- Fe4AlGe (space group P3m1), double counting: fixed, bands: r2scan, kelvin: 600: r²SCAN+DMFT at 600 K with a fixed double counting smaller of the magnetic-ion shares of the valence and conduction band edge states in DMFT, taken as 0 when no gap exists or a wide band sets it 0.00 %